Computed values

Crystal, Symmetry, Functional, Lowest Γ-point phonon frequency excluding acoustic modes (imaginary reported as negative) [cm-1]
HfTaV4, #166, PET-MAD-S 1.6 (machine-learned potential), 76.44